Calculated properties

Ni(CH2CHCH2)2* → Ni(CH2CHCH2)* + CH2CHCH2* on Ni-terminated δ-Ni2Si(100) (lattice parameters b < a < c) / optB88-vdW//rev-vdW-DF2 (remark: this method puts whole depositions too far uphill) / reaction energy at infinite separation of the adsorbed species: -0.33 eV
low-density amorphous structure of InGaZnO4 at 4.75 grams per cubic centimetre, O atom (bonded to 2 In, 1 Ga and 1 Zn; 2.59 Å from the defect) at an O vacancy with one H 4.1 Å away (charge +1; as H on metal; the missing O was bonded to 2 Ga and 1 Zn; the metals nearest to the vacant site are Zn at 2.0 Å, Ga at 2.5 Å, Ga at 3.3 Å, In at 3.6 Å and In at 3.7 Å) / r²SCAN (remark: such values missed their lab check; a learned potential made the glass; includes a lasting rearrangement of the glass) / ¹⁷O quadrupolar coupling constant C_Q: 4.46 MHz / asymmetry parameter of the nuclear quadrupole interaction: 0.36
a 3-atom Re cluster on hydroxylated α-Al2O3(0001), with 15.3 bridging OH per nm², lowest form found, unreacted with the surface / r²SCAN+rVV10 (remark: this method missed its lab check; may include a change of the surface itself) / energy cost of splitting off one atom as an isolated adatom: 3.89 eV
layer of adsorbed N(CH3)2 on Al-terminated D0₂₃-ZrAl3(110), periodic surface cell of 1.47 square nanometres / optB88-vdW//rev-vdW-DF2 (remark: not checked against measurements) / average formation energy per adsorbate at a coverage of 4.8 nm⁻², relative to gas-phase CH4, NH3 and H2: 0.79 eV / average formation energy per adsorbate at a coverage of 5.4 nm⁻², relative to gas-phase CH4, NH3 and H2: 0.98 eV / average formation energy per adsorbate at a coverage of 6.1 nm⁻², relative to gas-phase CH4, NH3 and H2: 1.27 eV
indium gallium oxide (amorphous, 1 In per 1 Ga), O atom (bonded to 1 In and 2 Ga; 3.56 Å from the defect) at interstitial H (charge -1; as a hydroxyl; nearest metals Ga at 2.4 Å, In at 2.7 Å, In at 2.8 Å, Ga at 3.0 Å and Ga at 3.1 Å) / r²SCAN (remark: not checked against measurements; a learned potential made the glass; it may ionize in a larger cell; metals trap two of the electrons, and in HSE06 such forms are almost never as stable as charge +1; without the cell's charged background, about 0.2 eV higher per unit of positive charge; with the core hole its sign may differ) / initial-state O 1s core-level shift (CLS) from the mean O binding energy in the defect-free film: 0.40 eV / O 1s binding energy shift without final-state effects, relative to the same atom in the absence of the defect: 0.11 eV
CH3CH(CH2)CH3-covered Al/Cu-terminated η2-CuAl(001) surface (axes b < c < a), periodic surface cell of 1.23 square nanometres / r²SCAN+rVV10//rev-vdW-DF2 (remark: not checked against measurements) / E_f per adsorbate at 5.7 nm⁻² (average, referenced to CH4(g) and H2(g)): 2.71 eV
C2H6 adsorbed on Ge(100)-(2×1), with one OH and one H on each dimer, and every OH on the same side of the row, coverage 0.78 per nm², intact / rev-vdW-DF2//r²SCAN+rVV10 (remark: not checked against measurements) / adsorption energy (negative if bound): -0.20 eV
fluorine-terminated rutile SnO2(110) at 9.3 F nm⁻², ligand transfer F* + HBr → Br* + HF, which hands Br to a top Sn atom (originally bonded to 5 O and 1 F), in-plane supercell area: 1.29 nm2 / RPBE//r²SCAN+rVV10 (remark: r2SCAN+rVV10 missed its lab check on barriers; sensitive to the slab's thickness) / activation energy E_a, referenced to the adsorbed state: 1.09 eV / E_TS relative to the separated reactants: 1.10 eV / barrier for the reverse step, starting from the adsorbed products: 1.25 eV
3C-gallium(III) phosphide, Te_P-Mg_Ga, charge state 0 / r²SCAN (remark: such values missed their lab check, which had only other elements; one k-point can split like atoms by about 0.3 eV) / P 2p ΔBE (initial state, defective minus perfect crystal, 3-atom average at 3.0 Å from the defect center): -0.65 eV / Ga 2p ΔBE (initial state, defective minus perfect crystal, 3-atom average at 3.3 Å from the defect center): 0.24 eV / Ga 2p ΔBE (initial state, defective minus perfect crystal, 2-atom average at 4.0 Å from the defect center): -0.08 eV / Ga 2p ΔBE (initial state, defective minus perfect crystal, 3-atom average at 4.8 Å from the defect center): -0.13 eV / P 2p ΔBE (initial state, defective minus perfect crystal, 3-atom average at 5.1 Å from the defect center): 0.11 eV
reaction Rh(EtCp)(CO)2* → Rh(EtCp)(CO)* + CO* on Rh(111) precovered with 10.2 O per nm², periodic surface cell of 1.57 square nanometres / harmonic transition-state theory on RPBE//rev-vdW-DF2 (remark: may be too fast, as any rise to the separated fragments isn't counted; the reactant is unbound in this method, so this means little) / log10 of the forward rate coefficient in s⁻¹ at 200 °C: 10.0 / log10 of the forward rate coefficient in s⁻¹ at 300 °C: 10.5 / log10 of the forward rate coefficient in s⁻¹ at 400 °C: 10.8
gaseous InH2(NHMe), name: dihydrido(methylamido)indium / G0W0@ωB97X-D3(BJ)//ωB97X-D3(BJ) (remark: not checked against measurements) / electron binding energy of occupied level 2, numbered downward from the highest with degenerate levels taken together: 10.8 eV / electron binding energy of occupied level 3, numbered downward from the highest with degenerate levels taken together: 11.1 eV / electron binding energy of occupied level 4, numbered downward from the highest with degenerate levels taken together: 13.5 eV / electron binding energy of occupied level 5, numbered downward from the highest with degenerate levels taken together: 14.6 eV / electron binding energy of occupied level 6, numbered downward from the highest with degenerate levels taken together: 14.6 eV / electron binding energy of occupied level 7, numbered downward from the highest with degenerate levels taken together: 15.9 eV
N_O near the a-Al2O3/a-InGa3Zn2O8 interface, 0.2 Å from interface 1 in a-InGa3Zn2O8, coordinated by 1 Al, 1 Ga and 1 Zn / HSE (remark: one site in one model) / total spin magnetic moment (q = +2): 1 μB / nearest-neighbour distance of the N atom (N–O), q = +2: 1.327 Å / IAO charge of the N atom, charge state +2: -0.38 e / Hirshfeld spin population of the most spin-polarized atom, N, charge state +2: 0.58 μB